DFT results

## Zr₂CSi (P6₃/mmc)
PET-OMAD-S (machine-learned potential) results
formation energy: -0.86 eV per atom